Computed values

Task: estimate the r2SCAN+rVV10 result for the etch step (*N)2(*NH)Si(CF3) + HF(g) + H2O(g) → (*N)2SiF(CF3) + *NH2 + H2O(g) (HF breaking the Si-N back bond (to *NH), with H2O as the proton's relay) on β-Si<sub>3</sub>N<sub>4</sub>(0001) slab capped with 6.0 NH<sub>2</sub>/nm² and 6.0 NH/nm² (in-plane cell area of 1.50 nm²) (remark: not checked against measurements; a proton is already shared or passed in the adsorbed state).
Answer: combined adsorption energy E<sub>ads</sub> of both molecules in the pre-reaction complex (negative if favourable) -1.48 eV

Task: estimate the RPBE//r2SCAN+rVV10 result for the etch step (*O)3Si(OH) + HF(g) + NH3(g) → (*O)2SiF(OH) + *OH + NH3(g) (HF breaking the Si-O back bond, with NH3 as the proton's relay) on TMS-functionalized amorphous SiO<sub>2</sub> with 2.1 O-TMS groups/nm² and 2.1 OH groups/nm² (four-coordinate Si site, Si-O = 1.60/1.61/1.62/1.65 Å in the initial state, 1.61 Å bond dissociates, 1.45 nm² periodic cell) (remark: not checked against measurements; a proton is already shared or passed in the adsorbed state; one patch of a glass that a learned potential made; one site of one small amorphous model).
Answer: combined adsorption energy E<sub>ads</sub> of both molecules in the pre-reaction complex (negative if favourable) -0.35 eV

Q: What does rev-vdW-DF2//r2SCAN+rVV10 give for the etch step (*Si)(*SiH)SiF2 + HF(g) + HF(g) → (*Si)SiF3 + *SiH2 + HF(g) (HF breaking the Si-Si chain bond, with a second HF as the proton's relay; once the site has reacted with 1 HF) on hydrogen-terminated silicon (110) with one Si-H bond per top-layer atom (in-plane cell area of 1.25 nm²) (remark: not checked against measurements)?
A: The combined adsorption energy E<sub>ads</sub> of both molecules in the pre-reaction complex (negative if favourable) is -0.65 eV and the reaction energy from separated reactants to separated products at the most favorable site found is -0.72 eV.